First-principles data

formula  space group  system  theory  remark  result
ZnHg₂BaTe₄  I4̄2m  -  r2SCAN+rVV10  -  net magnetic moment μ 0.0 μ_B/atom
MoAg₄O₅  I4̄  -  r2SCAN+U  -  shear modulus μ 7 GPa; modulus of elasticity 19 GPa
Ir₄LaSr  R3̄m  -  r2SCAN  -  bulk modulus B0 167 GPa
Co₅Ti  P4/mmm  -  r2SCAN  -  bulk modulus B0 204 GPa
Ti₁₂Zr₅PdPb₁₈O₅₄  Pm  -  r2SCAN  -  net magnetic moment μ 0.0 μ_B/atom
Ni₄DySi  Cmmm  -  r2SCAN  -  shear modulus μ 79 GPa; modulus of elasticity 206 GPa
SnInCuNiZr₂  R3m  -  LDA  -  atomic volume 18 Å3/atom
ZnCd₃Hf₁₁Mg₆NaB₃₀  P31m  -  r2SCAN  -  density 7.38 g/cm3; formation energy with respect to competing phases 65 meV/atom; cohesive energy 5.90 eV per atom; electronic DOS g(EF) 0.11 per eV per atom
wurtzite BeTe  P6₃mc  -  HSE06  -  atomic volume 22 Å3/atom
Ag₂Os₂Hf₃  I4/mmm  -  PBEsol  -  computed energy band gap 0.0 eV
SnHf₇O₁₆  P1  O vacancy  the study of a defect in HSE06 (with r2SCAN's lattice and size correction)  -  donor level below the CBM (HSE06) 2.29 eV; HSE06 energy separation between the deepest anion vacancy level and the nearer band edge 2.29 eV
CaLiAs  Pnma  (100) facet  r2SCAN+rVV10  -  surface formation energy 1.0 J/m^2
InScSe₃  Cmc2₁  -  r2SCAN+rVV10  -  effective static dielectric constant seen by a point charge 12.7
W₅Nb₈Sn₄O₃₉  P4  (100) facet  r2SCAN  perhaps lowered by a distortion  surface formation energy 0.8 J/m^2
TaNb6PdSe  P4/nmm  (001) surface  rev-vdW-DF2  -  workfunction 4.1 eV
CoCaB₂  Pnma  (011) facet  r2SCAN  -  surface formation energy 1.2 J/m^2
W8Sb16O47Se  P1  -  r2SCANh  -  computed energy band gap 2.2 eV
Al₂TaGe  I4/mmm  (112) facet  r2SCAN  -  workfunction 4.4 eV
GaWB  Cmcm  -  r2SCAN  -  density 12.62 g/cm3; formation energy with respect to competing phases 116 meV/atom; cohesive energy 5.81 eV per atom; electronic DOS g(EF) 0.19 per eV per atom
orthorhombic LaYO3  Pnma  -  r2SCAN+rVV10  -  net magnetic moment μ 0.0 μ_B/atom
SnPdMg  F4̄3m  (111) facet  r2SCAN  -  surface formation energy 0.9 J/m^2
BiBaTlTeO₆  P4/nmm  -  HSE06  -  computed lowest direct bandgap 3.15 eV; computed E_gap with SO coupling 2.40 eV
SrGeTe₂  R3̄m  -  r2SCAN  -  atomic volume 32 Å3/atom
CdZn2Te3  Cc  -  r2SCAN+rVV10  -  bulk modulus B0 49 GPa